{"formula": "Cu2HgO4", "sg": "I41/a", "case": "(101) surface", "xc": "r²SCAN", "remark": "may be polar", "surface energy per unit area [J m-2]": 1.32}
{"formula": "NaGaS2", "sg": "I-42d", "xc": "HSE", "calculated E_g^dir [eV]": 3.81, "bandgap calculated with spin–orbit coupling (SOC) [eV]": 3.80, "volumetric mass density [g/cm3]": 2.81, "energy relative to competing phases [meV/atom]": -38}
{"formula": "AlInBaTe₄", "sg": "P4/nbm, tetragonal", "xc": "r²SCAN", "calculated VBM–CBM gap [eV]": 1.33}
{"formula": "Ni₂SrAs₂", "sg": "I4/mmm, tetragonal", "xc": "r²SCAN", "volumetric mass density [g/cm3]": 6.46, "energy relative to competing phases [meV/atom]": -10, "E_coh per atom [eV/atom]": 4.10, "density of states at the Fermi level [per eV per atom]": 0.63}